[r2SCAN] La3Zn3Ga2 [Cmcm]: mean Bader basin volume (La) = 25.2 Å³, mean Bader basin volume (Zn) = 22.2 Å³, mean Bader basin volume (Ga) = 23.7 Å³
[r2SCAN+rVV10] Rb2NaTaSe4 [#70]: mean Bader basin volume (Rb) = 32.4 Å³, mean Bader basin volume (Na) = 9.4 Å³, mean Bader basin volume (Ta) = 16.4 Å³, mean Bader basin volume (Se) = 45.6 Å³
[r2SCAN+U] FeGaSbO6 [C2/c]: mean Bader basin volume (Fe) = 8.0 Å³, mean Bader basin volume (Ga) = 6.9 Å³, mean Bader basin volume (Sb) = 9.0 Å³, mean Bader basin volume (O) = 12.1 Å³
[r2SCAN] BaCu2F8 [#5]: mean Bader basin volume (Ba) = 24.7 Å³, mean Bader basin volume (Cu) = 7.8 Å³, mean Bader basin volume (F) = 14.5 Å³
[r2SCAN+rVV10] Na2UTi2Te6 [#12]: mean Bader basin volume (Na) = 10.0 Å³, mean Bader basin volume (U) = 22.5 Å³, mean Bader basin volume (Ti) = 12.1 Å³, mean Bader basin volume (Te) = 43.9 Å³
[r2SCAN] Sr3MgIrO6 [#167]: mean Bader basin volume (Sr) = 16.0 Å³, mean Bader basin volume (Mg) = 5.1 Å³, mean Bader basin volume (Ir) = 11.8 Å³, mean Bader basin volume (O) = 14.0 Å³
[r2SCAN] La2TaIr4Si3 [#115]: mean Bader basin volume (La) = 19.6 Å³, mean Bader basin volume (Ta) = 14.4 Å³, mean Bader basin volume (Ir) = 22.9 Å³, mean Bader basin volume (Si) = 12.6 Å³
[r2SCAN] CaCd2As2 [P-3m1]: mean Bader basin volume (Ca) = 14.5 Å³, mean Bader basin volume (Cd) = 21.4 Å³, mean Bader basin volume (As) = 31.9 Å³
[r2SCAN] FeCu5 [#12]: mean Bader basin volume (Fe) = 11.3 Å³, mean Bader basin volume (Cu) = 11.7 Å³
[r2SCAN] La2AuGa7 [#115]: mean Bader basin volume (La) = 23.1 Å³, mean Bader basin volume (Au) = 24.7 Å³, mean Bader basin volume (Ga) = 18.9 Å³
[r2SCAN] LaCu4 [#119]: mean Bader basin volume (La) = 21.5 Å³, mean Bader basin volume (Cu) = 15.3 Å³
[r2SCAN] NaMg4(AsO4)3 [#122]: mean Bader basin volume (Na) = 7.7 Å³, mean Bader basin volume (Mg) = 4.7 Å³, mean Bader basin volume (As) = 7.5 Å³, mean Bader basin volume (O) = 14.4 Å³
[r2SCAN] Zr3CSbN [#164]: mean Bader basin volume (Zr) = 13.2 Å³, mean Bader basin volume (C) = 14.9 Å³, mean Bader basin volume (Sb) = 27.9 Å³, mean Bader basin volume (N) = 13.1 Å³
[r2SCAN+rVV10] K6YbBr8 [#225]: mean Bader basin volume (K) = 22.0 Å³, mean Bader basin volume (Yb) = 17.2 Å³, mean Bader basin volume (Br) = 44.8 Å³
[r2SCAN] YNiBi2 [P4/nmm]: mean Bader basin volume (Y) = 16.9 Å³, mean Bader basin volume (Ni) = 15.8 Å³, mean Bader basin volume (Bi) = 31.8 Å³
[r2SCAN] AgAu6Zn3 [#11]: mean Bader basin volume (Ag) = 15.9 Å³, mean Bader basin volume (Au) = 19.1 Å³, mean Bader basin volume (Zn) = 11.1 Å³